Calculated properties

| crystal | symmetry | system | functional | remark | result |
|---|---|---|---|---|---|
| elemental silicon (Si) | Fd-3m | N substituting for Si at the 90° Shockley partial, Burgers vector 1/6⟨112⟩, line along ⟨110⟩, glide plane (111), core structure: glide set, with the double-period reconstruction, one defect per 15.4 Å of line | dielectric-dependent r²SCAN hybrid on r²SCAN geometries | the same calculation in r2SCAN missed its lab check | dislocation binding energy of the defect with charge 0, positive if attractive 1.27 eV |
| SiC | P63mc | Al on Si's site at the Si core of the basal 90° Shockley partial, 4H polytype, Burgers vector 1/3⟨1-100⟩, line along ⟨11-20⟩, glide plane (0001), core structure: glide set, with the double-period reconstruction, one defect per 12.3 Å of line | HSE06 on r²SCAN geometries | the same calculation in r2SCAN missed its lab check in Si | segregation energy to the dislocation with E_F at VBM + 0.6 eV, sign chosen so that positive means attraction 1.80 eV; segregation energy to the dislocation with E_F at VBM + 2.91 eV, sign chosen so that positive means attraction 0.59 eV |
| GaAs | F-43m | interstitial Ni at the Ga core of the 30° Shockley partial, Burgers vector 1/6⟨112⟩, line along ⟨110⟩, glide plane (111), core structure: glide set, with its core atoms paired along the line, one defect per 16.0 Å of line | HSE06 on r²SCAN geometries | the same calculation in r2SCAN missed its lab check in Si | segregation energy to the dislocation with E_F at VBM + 0.42 eV, sign chosen so that positive means attraction 0.61 eV; segregation energy to the dislocation with E_F at VBM + 1.27 eV, sign chosen so that positive means attraction 0.55 eV |